DFT results

r²SCAN+U gives cubic nickel orthotitanate(110) surface [Fd-3m] (terminated by half a plane of NiO2, with NiTiO2 beneath) a shift of the outer Ni atoms toward the vacuum, relative to the slab midplane of -0.42 angstrom and a shift of the outer O atoms toward the vacuum, relative to the slab midplane of -0.43 angstrom. r²SCAN with HSE06 band edges predicts that antisite Ge on the Si sublattice in monoclinic GeSi2O6 [C2/c] (optimal growth conditions for forming the defect) (remark: further charges may be stable) has a charge-state 0 formation energy (E_F at the VB maximum) of 0.43 eV. HSE06 gives monoclinic SrFe(PO4)F2(010) surface [P21/c] (O-terminated, with Sr beneath, from the bulk band edges) an E_vac − E_CBM of 3.42 eV. r²SCAN with HSE06 band edges gives a Li substitutional on Ca in okayamalite (Ca2SiB2O7) (remark: further charges may be stable) a zero-phonon line for electron capture in charge state 0 of 5.71 eV, a Franck–Condon shift for electron capture at charge 0 of 1.35 eV, an average phonon energy ⟨ħω⟩ for electron trapping at a defect of charge 0 of 96 meV, a lower-bound estimate of the Huang–Rhys parameter S for electron trapping in charge state 0 of 14.0, a classical energy barrier to non-radiative electron capture by the defect in charge state 0 of 3.52 eV and a free-to-bound emission peak (radiative electron capture, initial q = 0) of 4.36 eV.